Calculated properties

Q: What does transition-state theory on r2SCAN+rVV10 give for the reaction O-H* + Ru(tmm)(CO)3 → O-Ru(CO)3(tmm·H)* (Ru(tmm)(CO)3 = tricarbonyl(trimethylenemethane)ruthenium) at a full inhibitor layer of 1,2,4-triazole (bound by triazole + OH* → C2H2N3* + H2O; 3.4 per nm²) on amorphous SiO2 with 4.1 OH/nm² (1.45 nm² surface unit cell, gas-phase pressure of 10 Pa) (remark: not checked against measurements; an unconfirmed saddle; one patch of a glass that a learned potential made; the product can fall back, so it assumes a further step that takes 1 s; the slab has a lower form; with estimated vibrations)?
A: The log10 of the net rate per site in s⁻¹, ignoring competing reactions (150 °C) is -34.9, the log10 of the net rate per site in s⁻¹, ignoring competing reactions (250 °C) is -31.0 and the log10 of the net rate per site in s⁻¹, ignoring competing reactions (350 °C) is -28.3.